Computed values

dimagnesium silicide (space group Fm-3m) ((110) biaxial strain, ε = +1.5%) was studied in DFT-HSE06, where its lowest optical phonon at the zone centre (negative if imaginary) equals 249.7 cm⁻¹.
Within DFT-r2SCAN, the scandium indium nitride Sc5InN6 (space group P2/m) is found to have a mean electron effective mass of 0.32 electron masses.